{"formula": "BiAuCa", "sg": "F4̄3m, cubic", "xc": "r2SCAN+rVV10", "formation energy from the elements [eV per atom]": -0.8}
{"formula": "Sc7Ir2Te2", "sg": "Imm2", "xc": "DFT (r2SCAN)", "formation energy from the elements [eV per atom]": -1.0}
{"formula": "IrMg₂CuO₆", "sg": "P1, triclinic", "xc": "DFT (r2SCAN)", "formation energy from the elements [eV per atom]": -1.6}
{"formula": "GaK₃S₃", "sg": "P2₁/c, monoclinic", "xc": "DFT (r2SCAN)", "formation energy from the elements [eV per atom]": -1.3}
{"formula": "Fe6GaAl", "sg": "Cmmm", "xc": "DFT (r2SCAN)", "formation energy from the elements [eV per atom]": -0.1}
{"formula": "InPd₆Ta", "sg": "P4/mmm, tetragonal", "xc": "DFT (r2SCAN)", "formation energy from the elements [eV per atom]": -0.5}
{"formula": "Cu₄ScLa", "sg": "P6/mmm, hexagonal", "xc": "DFT (r2SCAN)", "formation energy from the elements [eV per atom]": -0.2}
{"formula": "Ga₄Sb₃As", "sg": "P4̄3m, cubic", "xc": "HSE06+D3", "formation energy from the elements [eV per atom]": -0.2}
{"formula": "W₄Zr₉B", "sg": "P6₃/mmc, hexagonal", "xc": "DFT (r2SCAN)", "formation energy from the elements [eV per atom]": -0.1}
{"formula": "Al₂MgSe₄", "sg": "R3̄m, rhombohedral", "xc": "DFT (r2SCAN)", "formation energy from the elements [eV per atom]": -1.1}
{"formula": "ScZrSn", "sg": "P4/nmm", "xc": "DFT (r2SCAN)", "formation energy from the elements [eV per atom]": -0.6}
{"formula": "Rh₂Mg₃Li", "sg": "P3̄m1, trigonal", "xc": "DFT (r2SCAN)", "formation energy from the elements [eV per atom]": -0.4}
{"formula": "NiC₄O₄", "sg": "Pa3̄, cubic", "xc": "r2SCAN+rVV10", "formation energy from the elements [eV per atom]": -0.7}
{"formula": "InZr₃N", "sg": "Pm3̄m, cubic", "xc": "r2SCAN+rVV10", "formation energy from the elements [eV per atom]": -1.0}
{"formula": "Sn₄SbTe₇", "sg": "P3̄m1, trigonal", "xc": "vdW-DF3-opt2", "formation energy from the elements [eV per atom]": -0.2}
{"formula": "elemental tantalum", "sg": "P4₂/mnm, tetragonal", "case": "no spin", "xc": "DFT (r2SCAN)", "formation energy from the elements [eV per atom]": 0.2}